Simulation summary

Crystal & Symmetry & Theory & Remark & Result & measured \\
\hline
simple cubic germanium & Pm$\bar{3}$m, cubic & MACE-MPA-0 (machine-learned potential) & - & Hill shear modulus 27.48 GPa; isotropic Young's modulus in the Voigt–Reuss–Hill (VRH) scheme 71.99 GPa; elastic modulus C$_{11}$ 150.3 GPa; elastic modulus C$_{12}$ 19.48 GPa; elastic modulus C$_{44}$ 13.99 GPa & Ge (Fd-3m): shear modulus 54.5 GPa (isotropic aggregate from single-crystal data), Young's modulus 130 GPa \\
AsGa$_{4}$PSb$_{2}$ & Pm, monoclinic & MACE-MPA-0+D3(BJ) (machine-learned potential) & - & Hill shear modulus 34.06 GPa; isotropic Young's modulus in the Voigt–Reuss–Hill (VRH) scheme 87.31 GPa; max. Γ phonon freq. (computed cell) 347.6 cm-1; mixing energy relative to Ga$_{2}$AsSb and Ga$_{2}$PSb in the Pmc21 structure 0.975 meV/atom; isotropic Poisson ratio (VRH) 0.282; hardness (Vickers, empirical estimate) 5.142 GPa & - \\
NbO$_{6}$Sr$_{2}$Ti & Fm$\bar{3}$m, cubic & SevenNet-0 (machine-learned potential) & - & Hill shear modulus 77.26 GPa; isotropic Young's modulus in the Voigt–Reuss–Hill (VRH) scheme 199.8 GPa; max. Γ phonon freq. (computed cell) 696.1 cm-1; isotropic Poisson ratio (VRH) 0.293; polycrystalline longitudinal sound velocity 7.076 km/s; speed of sound (shear waves, polycrystal) 3.828 km/s & - \\
Al$_{3}$GaIn$_{2}$N$_{6}$ & Cm, monoclinic & MACE-MPA-0 (machine-learned potential) & - & Hill shear modulus 84.84 GPa; isotropic Young's modulus in the Voigt–Reuss–Hill (VRH) scheme 216.1 GPa & - \\
CMoTi & P3m1, trigonal & PET-OMat-S (machine-learned potential) & - & Hill shear modulus 87.70 GPa; isotropic Young's modulus in the Voigt–Reuss–Hill (VRH) scheme 231.0 GPa; elastic modulus C$_{11}$ 396.7 GPa; elastic modulus C$_{12}$ 121.3 GPa; elastic modulus C$_{13}$ 121.9 GPa; elastic modulus C$_{33}$ 368.2 GPa & - \\
Al$_{4}$NbO$_{16}$Ta$_{3}$ & Immm, orthorhombic & MACE-MPA-0 (machine-learned potential) & - & Hill shear modulus 108.7 GPa; isotropic Young's modulus in the Voigt–Reuss–Hill (VRH) scheme 276.3 GPa; max. Γ phonon freq. (computed cell) 796.8 cm-1; mixing energy relative to AlNbO$_{4}$ and AlTaO$_{4}$ in the Cmmm structure -0.229 meV/atom; isotropic Poisson ratio (VRH) 0.270; polycrystalline longitudinal sound velocity 7.290 km/s & - \\
HfO$_{6}$SnZn$_{2}$ & R3, rhombohedral & DFT (PBEsol) & - & Hill shear modulus 78.82 GPa; isotropic Young's modulus in the Voigt–Reuss–Hill (VRH) scheme 207.0 GPa; elastic modulus C$_{11}$ 313.7 GPa; elastic modulus C$_{12}$ 148.3 GPa; elastic modulus C$_{13}$ 125.3 GPa; elastic modulus C$_{33}$ 252.8 GPa & - \\
InAl3O6 & R3 & DFT (PBE) & - & Hill shear modulus 108.9 GPa; isotropic Young's modulus in the Voigt–Reuss–Hill (VRH) scheme 276.6 GPa; elastic modulus C$_{11}$ 385.5 GPa; elastic modulus C$_{12}$ 150.6 GPa & - \\
AlInN$_{6}$Sc$_{2}$Y$_{2}$ & P2/m, monoclinic & DFT (PBEsol) & - & Hill shear modulus 111.6 GPa; isotropic Young's modulus in the Voigt–Reuss–Hill (VRH) scheme 279.9 GPa; max. Γ phonon freq. (computed cell) 662.1 cm-1; isotropic Poisson ratio (VRH) 0.254; polycrystalline longitudinal sound velocity 7.750 km/s; speed of sound (shear waves, polycrystal) 4.449 km/s & - \\
Ca$_{4}$Se$_{3}$Te & Pm$\bar{3}$m, cubic & PET-MAD-S 1.6 (machine-learned potential) & - & Hill shear modulus 32.99 GPa; isotropic Young's modulus in the Voigt–Reuss–Hill (VRH) scheme 80.40 GPa; mixing energy relative to CaTe and CaSe in the Fm$\bar{3}$m structure 33.72 meV/atom; isotropic Poisson ratio (VRH) 0.219; polycrystalline longitudinal sound velocity 4.839 km/s; speed of sound (shear waves, polycrystal) 2.904 km/s & - \\
Al$_{3}$GaPSb$_{3}$ & Amm2, orthorhombic & PBE+D4 & - & Hill shear modulus 34.05 GPa; isotropic Young's modulus in the Voigt–Reuss–Hill (VRH) scheme 85.99 GPa & - \\
N$_{2}$NbTa & Imm2, orthorhombic & SevenNet-l3i5 (machine-learned potential) & - & Hill shear modulus 188.2 GPa; isotropic Young's modulus in the Voigt–Reuss–Hill (VRH) scheme 475.2 GPa; isotropic Poisson ratio (VRH) 0.263; polycrystalline longitudinal sound velocity 7.175 km/s; speed of sound (shear waves, polycrystal) 4.071 km/s; Debye temperature Θ$_{D}$ from the average sound velocity 605.2 K & - \\
beta-tritin tetranitride & - & DFT (PBE) & doubtful & Hill shear modulus 34.55 GPa; isotropic Young's modulus in the Voigt–Reuss–Hill (VRH) scheme 93.35 GPa; elastic modulus C$_{11}$ 138.6 GPa; elastic modulus C$_{12}$ 93.49 GPa; elastic modulus C$_{13}$ 61.45 GPa; elastic modulus C$_{33}$ 239.3 GPa & Sn3N4 (γ, spinel, Fd-3m): shear modulus 64 GPa (nanoindentation) \\
Al$_{6}$CoRhRu$_{4}$ & P4mm, tetragonal & MACE-MPA-0 (machine-learned potential) & - & Hill shear modulus 127.9 GPa; isotropic Young's modulus in the Voigt–Reuss–Hill (VRH) scheme 316.1 GPa; elastic modulus C$_{11}$ 368.5 GPa; elastic modulus C$_{12}$ 114.4 GPa; elastic modulus C$_{13}$ 111.1 GPa; elastic modulus C$_{33}$ 380.9 GPa & - \\
Li$_{2}$NbO$_{6}$Ta & R3, rhombohedral & PET-MAD-S 1.6 (machine-learned potential) & - & Hill shear modulus 74.94 GPa; isotropic Young's modulus in the Voigt–Reuss–Hill (VRH) scheme 185.3 GPa; mixing energy relative to LiTaO$_{3}$ and LiNbO$_{3}$ in the R3c structure 2.136 meV/atom; isotropic Poisson ratio (VRH) 0.236; polycrystalline longitudinal sound velocity 5.979 km/s; speed of sound (shear waves, polycrystal) 3.514 km/s & - \\
aluminium nitride & P$\bar{6}$m2, hexagonal & r2SCAN+rVV10 & - & Hill shear modulus 53.76 GPa; isotropic Young's modulus in the Voigt–Reuss–Hill (VRH) scheme 138.7 GPa; elastic modulus C$_{11}$ 439.9 GPa; elastic modulus C$_{12}$ 297.0 GPa; elastic modulus C$_{13}$ 33.25 GPa; elastic modulus C$_{33}$ 37.66 GPa & AlN (P63mc): shear modulus 130 GPa; AlN (hexagonal, P63mc): Young's modulus 308 GPa (ceramic) \\
CuInSSe & R3m, rhombohedral & DFT (PBE) & doubtful & Hill shear modulus 19.07 GPa; isotropic Young's modulus in the Voigt–Reuss–Hill (VRH) scheme 50.78 GPa; elastic modulus C$_{11}$ 91.95 GPa; elastic modulus C$_{12}$ 44.87 GPa; elastic modulus C$_{13}$ 25.99 GPa; elastic modulus C$_{33}$ 78.72 GPa & - \\
CrMoSi$_{2}$ & P2$_{1}$, monoclinic & SevenNet-0 (machine-learned potential) & - & Hill shear modulus 30.26 GPa; isotropic Young's modulus in the Voigt–Reuss–Hill (VRH) scheme 85.88 GPa; isotropic Poisson ratio (VRH) 0.419; polycrystalline longitudinal sound velocity 5.877 km/s; speed of sound (shear waves, polycrystal) 2.193 km/s; Debye temperature Θ$_{D}$ from the average sound velocity 311.4 K & - \\
Mg$_{4}$N$_{8}$SiSn$_{3}$ & P3m1, trigonal & PET-OMAD-S+D3(BJ) (machine-learned potential) & - & Hill shear modulus 52.44 GPa; isotropic Young's modulus in the Voigt–Reuss–Hill (VRH) scheme 139.2 GPa; elastic modulus C$_{11}$ 226.7 GPa; elastic modulus C$_{12}$ 111.4 GPa; elastic modulus C$_{13}$ 84.59 GPa; elastic modulus C$_{33}$ 200.9 GPa & - \\
Ge$_{5}$Si$_{3}$Sn$_{2}$ & Imm2, orthorhombic & PET-OMAD-S (machine-learned potential) & - & Hill shear modulus 33.43 GPa; isotropic Young's modulus in the Voigt–Reuss–Hill (VRH) scheme 85.26 GPa; isotropic Poisson ratio (VRH) 0.275; hardness (Vickers, empirical estimate) 5.048 GPa & - \\
Fe2NiAl3 & P-3m1 & PET-OMat-S (machine-learned potential) & - & Hill shear modulus 111.2 GPa; isotropic Young's modulus in the Voigt–Reuss–Hill (VRH) scheme 274.3 GPa; max. Γ phonon freq. (computed cell) 364.6 cm-1; mixing energy relative to FeAl and NiAl in the Pm$\bar{3}$m structure -23.91 meV/atom; isotropic Poisson ratio (VRH) 0.233; polycrystalline longitudinal sound velocity 7.349 km/s & - \\
AlAs$_{3}$Ga$_{4}$InP$_{3}$ & P1, triclinic & PET-OMat-S (machine-learned potential) & - & Hill shear modulus 38.55 GPa; isotropic Young's modulus in the Voigt–Reuss–Hill (VRH) scheme 96.42 GPa; max. Γ phonon freq. (computed cell) 380.9 cm-1; mixing energy relative to In$_{2}$Ga$_{4}$P$_{3}$As$_{3}$ and Al$_{2}$Ga$_{4}$P$_{3}$As$_{3}$ in the P1 structure 9.642 meV/atom; isotropic Poisson ratio (VRH) 0.251; hardness (Vickers, empirical estimate) 5.821 GPa & - \\
Al$_{2}$GaInO$_{6}$ & R3, rhombohedral & DFT (PBE) & - & Hill shear modulus 101.2 GPa; isotropic Young's modulus in the Voigt–Reuss–Hill (VRH) scheme 258.1 GPa; max. Γ phonon freq. (computed cell) 671.1 cm-1; mixing energy relative to GaAlO$_{3}$ and InAlO$_{3}$ in the R3c structure 15.06 meV/atom; isotropic Poisson ratio (VRH) 0.275; polycrystalline longitudinal sound velocity 7.662 km/s & - \\
HfSnGe2O8 & I-4 & MACE-MPA-0 (machine-learned potential) & - & Hill shear modulus 71.79 GPa; isotropic Young's modulus in the Voigt–Reuss–Hill (VRH) scheme 192.1 GPa; elastic modulus C$_{11}$ 388.8 GPa; elastic modulus C$_{12}$ 162.9 GPa; elastic modulus C$_{13}$ 122.1 GPa; elastic modulus C$_{33}$ 244.5 GPa & - \\